Computed values

| Crystal | Symmetry | System | Theory | Remark | Result |
|---|---|---|---|---|---|
| β-Si3N4(0001) with 6.0 OH and 6.0 NH per nm², carrying the product of Ru(dmbd)(CO)3 → Ru(dmbd)(CO)2* + CO | - | H2 adsorbed, 1.50 nm² cell | r2SCAN+rVV10 | the slab has a lower form | shortest distance from the molecule's H to the surface's O 2.69 Å; net Bader charge of the adsorbed molecule 0.00 e |
| substitutional Sn at the In site with added H near the interface between amorphous Al2O3 and bixbyite In2O3(001) | - | in bixbyite In2O3, 0.9 Å from interface 1 | HSE06 | one site in one model; shallow levels aren't counted | stable charge across the gap of bixbyite In2O3 2 e |
| amorphous InGaZnO4 cooled from the melt at 270 K/ps | - | O atom (neighbours Zn at 1.87 Å (which has 4 O), Zn at 1.93 Å (4 O), In at 2.09 Å (6 O); 2.57 Å from the defect) at interstitial H (charge 0; as H on metal; nearest metals Zn at 1.7 Å, Zn at 1.9 Å, In at 2.7 Å, Ga at 2.9 Å and Ga at 3.1 Å) | HSE06 on r2SCAN geometries | a learned potential made the glass; the structure isn't a minimum in HSE06; this form is never the stable one in HSE06 | net s spin on the atom (in its PAW sphere) 0.003 electrons; net p spin on the atom (in its PAW sphere) 0.106 electrons |
| ordered Ge0.25Si0.75 | P-4m2, tetragonal | tantalum substitutional on silicon (TaSi), ordered alloy, Wyckoff 2g, site coordination 2 Si + 2 Ge, d_avg = 2.38 Å | DD-RSH-CAM | spin-orbit coupling matters here, and is left out; less sure for a partly filled d or f shell; a charge may not be stable; this method missed its lab check | transition level above valence band (+1/0) 0.47 eV; transition level below conduction band (+1/0) 0.42 eV; transition level above valence band (0/-1) 0.64 eV; transition level below conduction band (0/-1) 0.26 eV |
| gas-phase reaction SiH4 + NH3 → SiH3(NH2) + H2 | - | - | transition-state theory on ωB97M(2)//PBE0-D3(BJ) | not checked against measurements; the barrier from the reactants' complex may be much higher | log10 of the rate per molecule in s⁻¹ under 100 Pa of the co-reactant (200 °C) -16.3; log10 of the rate per molecule in s⁻¹ under 100 Pa of the co-reactant (300 °C) -12.8; log10 of the rate per molecule in s⁻¹ under 100 Pa of the co-reactant (400 °C) -10.3 |
| fluorinated α-Al2O3(0001), with 15.3 bridging F per nm² | - | band of the Al-F stretch of F bonded to two Al (mixed with the skeletal bend at Al bonded to three F and three O; motion of the slab's own bonds; 20 modes per cell), 1.4 nm² supercell | rev-vdW-DF2 | - | mean length of the stretching bonds 1.770 Å |
| amorphous In-Ga-Zn oxide (In:Ga:Zn = 4:2:3) | - | metal atom (of those within 4 Å) whose 1s level changes most at an O vacancy (charge +2) | HSE06 ΔSCF on r2SCAN geometries | not checked against measurements; a learned potential made the glass; some sites include a lasting rearrangement of the glass | scatter (1σ) of the core-level In 3d binding-energy shift (over 8 sites where that is In) 0.14 eV |
| Ta(HBr)(NH2)Br(ads) → Ta(NH2)Br(ads) + HBr(ads) on ε-TaN(10-11) (N termination) | - | - | RPBE//rev-vdW-DF2 | this method puts whole depositions too far uphill | reaction energy (each species adsorbed separately) -0.41 eV |
| (101) surface of α-cristobalite SiO2 with a single-silanol density of 4.9 nm⁻² | - | etch step (*O)3SiF + PF5(g) → (*O)2SiF2 + *OPF4 (PF5 breaking the Si-O back bond), 1.63 nm² supercell | rev-vdW-DF2//r2SCAN+rVV10 | r2SCAN+rVV10 missed its lab check on barriers | activation barrier (from the adsorbed state) 1.10 eV; transition-state energy (relative to the separated reactants) 0.86 eV; reverse barrier 0.26 eV; overall barrier (largest rise from any state to a later one) 1.10 eV |
| clean W(110) | - | reaction Hthd → C11H19O2* + H* (in which further bonds part too; Hthd = 2,2,6,6-tetramethyl-3,5-heptanedione (enol)), 1.48 nm² surface unit cell | RPBE//r2SCAN+rVV10 | r2SCAN+rVV10 missed its lab check on barriers | activation barrier (from the adsorbed state) 0.66 eV; transition-state energy (relative to the separated reactants) 0.79 eV |
| a Si dangling bond (backed by three O) near the interface of SiO2 on Si(001) (model 2) | - | 2.6 Å into the amorphous SiO2 from interface 1, total charge 0, reaction: Si• + H2O → Si-OH + H | LC-ωPBE | one path at one site in one model; not checked against measurements | energy of the initial state relative to the neutral dangling bond alone and H2O in the gas -0.10 eV; energy of the transition state relative to the neutral dangling bond alone and H2O in the gas 0.91 eV; energy of the final state relative to the neutral dangling bond alone and H2O in the gas -0.56 eV |
| SiO2 on the polar faces of 4H-SiC | - | interstitial C (charge 0; 2.2 Å into the amorphous SiO2 from the interface at the C face (000-1) of 4H-SiC; nearest its centre are C at 0.0 Å, O at 1.2 Å and Si at 1.9 Å) in a stack | PBEsol on HSE06 geometries | atoms' shifts narrowly missed their lab check; one small model of the interface; atoms move off their sites | initial-state O 1s binding-energy shift caused by the defect (one atom 1.2 Å from the defect's centre) 0.05 eV; initial-state Si 2p binding-energy shift caused by the defect (one atom 1.9 Å from the defect's centre, the lower in value of 2 sorts there) -0.44 eV; initial-state Si 2p binding-energy shift caused by the defect (one atom 1.9 Å from the defect's centre, the higher in value of 2 sorts there) -0.30 eV; initial-state O 1s binding-energy shift caused by the defect (one atom 2.5 Å from the defect's centre, the lower in value of 2 sorts there) 0.12 eV; initial-state O 1s binding-energy shift caused by the defect (one atom 2.5 Å from the defect's centre, the higher in value of 2 sorts there) 0.30 eV; initial-state O 1s binding-energy shift caused by the defect (mean over 2 atoms 3.0 Å from the defect's centre, the lower in value of 2 sorts there) 0.00 eV |
| amorphous multicomponent oxide with In, Ga and Zn cations in a mole ratio of 5:1:3 | - | O atom (bonded to 2 In and 2 Zn; 3.17 Å from the defect) at interstitial H (charge -1; as H on metal; nearest metals Zn at 1.7 Å, In at 1.9 Å, In at 2.9 Å, Zn at 3.1 Å and In at 3.5 Å) | HSE06 on r2SCAN geometries | such values missed their lab check; a learned potential made the glass; usually not the lowest form at this charge; includes a lasting rearrangement of the glass | quadrupole coupling C_Q of ¹⁷O 2.37 MHz |
| the Σ7 (321)[-111] symmetric tilt grain boundary in fcc Al | - | pulled along its normal at 0 K with the lateral lattice held, 52-site bicrystal 4.9 Å across at its narrowest with boundaries 14 Å apart, 450 eV cutoff, strain counted from the clean bicrystal's length, tension positive | PBEsol | - | normal stress (at 0% strain) 0.4 GPa; normal stress (at 3% strain) 3.4 GPa; normal stress (at 6% strain) 5.4 GPa; normal stress (at 9% strain) 6.9 GPa; normal stress (at 12% strain) 8.2 GPa; normal stress (at 15% strain) 9.0 GPa |
| Zr substituting for Al at the Σ9 (221)[1-10] symmetric tilt grain boundary in CsCl-type NiAl | - | GB area per Zr atom 0.25 nm², pulled perpendicular to the GB at 0 K with Poisson contraction suppressed, GBs spaced 14 Å apart in a 56-site bicrystal of minimum transverse size 4.0 Å | RPBE | not checked against measurements; a lower structure of the boundary may exist; usually a few % past an instability | ideal tensile strength (the highest normal stress) 18.7 GPa |
| N₂H₄* dissociation to NH₂NH* + H* at the (110) surface of molybdenum | - | - | r2SCAN+rVV10//rev-vdW-DF2 | the same calculation in rev-vdW-DF2 missed its lab check | activation barrier from the adsorbed reactant 0.59 eV; energy of the transition state relative to the gas-phase reactant -1.29 eV |
| gaseous PtF2 | - | name: platinum difluoride | r2SCAN-D4//ωB97X-D3(BJ) | the singlet is spin-contaminated, so the true gap is probably about twice this | electronic energy of the singlet relative to the triplet 0.33 eV |
| gaseous SnF4(NCMe)⁻ | - | doublet, in loosely held pieces, anion of: (acetonitrile)tetrafluorotin | ωB97X-D3(BJ) | - | zero-point energy 1.448 eV |
| gas-phase dissociative ionization e⁻ + Nb(O)Me3 → NbMe3⁺ + O + 2 e⁻ | - | - | PBE0-D3(BJ)//ωB97X-D3(BJ) | not checked against measurements | thermochemical threshold energy at 0 K 14.21 eV |
| the gas-phase dissociation CH3CHF2 → CH3CHF + F | - | parent molecule: 1,1-difluoroethane | ωB97M-V//ωB97X-D3(BJ) | not checked against measurements | bond dissociation energy at 0 K 5.19 eV |
| monoclinic HfO2 | - | copper substitutional on hafnium (CuHf), M_tot = 2 μ_B at q = -1, M_tot = 1 μ_B at q = -2, metastable state at q = -1 | HISS | - | mass-weighted displacement ΔQ between the charge states (-1/-2) 3.63 amu^½ Å; largest displacement of an atom between the charge states (-1/-2) 0.18 Å |
| dissociative electron attachment to gas-phase MnOF yielding O⁻ and MnF | - | - | PBE0-D3(BJ)//ωB97X-D3(BJ) | not checked against measurements | thermochemical threshold energy at 0 K 2.59 eV |
| amorphous multicomponent oxide with In, Ga and Zn cations in a mole ratio of 3:1:1 | - | Zn atom (bonded to 5 O; to 4 O without the defect; 3.71 Å from the defect) at an O vacancy (charge 0; the missing O was bonded to 2 In and 1 Zn; nearest metals In at 1.7 Å, Zn at 1.8 Å, In at 1.9 Å, In at 3.3 Å and Zn at 3.3 Å) | HSE06 on r2SCAN geometries | such values missed their lab check; a learned potential made the glass; it may ionize in a larger cell; includes a lasting rearrangement of the glass | quadrupole coupling C_Q of ⁶⁷Zn -16.4 MHz |
| amorphous Si40O40N18C10H14 cell representing SiOCN with 11 at.% H | - | one H2O molecule, min.-energy site, 1 cell, d(center–nearest atom) = 2.21 Å in pristine glass, min. contact d(H···O) = 1.85 Å | rev-vdW-DF2 on r2SCAN+rVV10 geometries | not checked against measurements; the glass is a bond-switching model; for the intact gas, which may also react with the glass | solution energy (from the free gas, negative if bound) -0.73 eV |